Calculated properties

## BaSrPd₂As₄ [Amm2]
r2SCAN meta-GGA results
colour parameter L*: 74
colour parameter a*: 4
b* value: 16
chroma in the CIE L*a*b* colour space: 16